First-principles data

DFT (r2SCAN) gives inverse Heusler Mn2FeAl [#216] (on the lattice of Mn2FeGa) (remark: doubtful; without LO-TO splitting) a highest zone-center phonon of 352 cm⁻¹. DFT (PBEsol) gives SrCa2S3 [#164] (remark: without LO-TO splitting) a highest zone-center phonon of 307 cm⁻¹.